compound; space group; case; functional; energy in PBEsol above the lower structure in its try's report [meV per atom]
SiO2; I-42d; compare: structure; PBEsol against the same structure relaxed again; 314
c-boron nitride; -; compare: structure; PBEsol against the same structure relaxed again; -29
scandium(III) sulfide; R-3, #148; compare: structure; PBEsol against the same structure relaxed again; 28
beta-boron oxide; Cmc21, #36; compare: structure; PBEsol against the same structure; -33
AlPO4; I4/m; compare: structure; PBEsol against the same structure relaxed again; 273